Calculated properties

* 1L-PtSeS/1L-PdS$_{2}$: HSE06 with r²SCAN's spin-orbit shift calculated band gap of the bottom layer 2.21 eV, calculated band gap of the top layer 2.11 eV
* 1L-Bi$_{2}$Te$_{2}$Se/1L-phosphorene: HSE06 with r²SCAN's spin-orbit shift calculated band gap of the bottom layer 1.55 eV
* 1L-PtO$_{2}$/1L-CdI$_{2}$: HSE06 with r²SCAN's spin-orbit shift calculated band gap of the bottom layer 3.12 eV, calculated band gap of the top layer 3.43 eV
* 1L-HfSe$_{2}$/1L-PtTe$_{2}$: HSE06 with r²SCAN's spin-orbit shift (remark: unreliable, as it has next to no gap) calculated band gap of the bottom layer 0.646 eV, calculated band gap of the top layer 1.13 eV
* ZrS2 on HfSeS: HSE06 with r²SCAN's spin-orbit shift calculated band gap of the bottom layer 1.41 eV, calculated band gap of the top layer 1.98 eV
* 1L-PtSe$_{2}$/1L-MoS$_{2}$: HSE06 with r²SCAN's spin-orbit shift calculated band gap of the bottom layer 2.07 eV, calculated band gap of the top layer 1.74 eV
* 1L-HfSe$_{2}$/1L-MoSe$_{2}$: HSE06 with r²SCAN's spin-orbit shift calculated band gap of the bottom layer 1.79 eV, calculated band gap of the top layer 1.13 eV
* 1L-WTeS/1L-Mo$_{0.5}$W$_{0.5}$Se$_{2}$: HSE06 with r²SCAN's spin-orbit shift calculated band gap of the bottom layer 1.76 eV, calculated band gap of the top layer 1.65 eV
* 1L-BiTeI/1L-WSi$_{2}$N$_{4}$: HSE06 with r²SCAN's spin-orbit shift calculated band gap of the bottom layer 2.73 eV, calculated band gap of the top layer 1.17 eV
* 1L-ZrS$_{2}$/1L-ZrSe$_{2}$: HSE06 with r²SCAN's spin-orbit shift calculated band gap of the bottom layer 1.08 eV, calculated band gap of the top layer 1.98 eV
* 1L-WTe$_{2}$/1L-PtTe$_{2}$: HSE06 with r²SCAN's spin-orbit shift calculated band gap of the bottom layer 0.646 eV, calculated band gap of the top layer 1.14 eV
* 1L-SiH/1L-BiOI: HSE06 with r²SCAN's spin-orbit shift calculated band gap of the bottom layer 2.01 eV, calculated band gap of the top layer 2.91 eV